Calculated properties

Calculations on AlCaGa3Sr (P3m1) with DFT (r2SCAN) yield a K_0 of 45 GPa.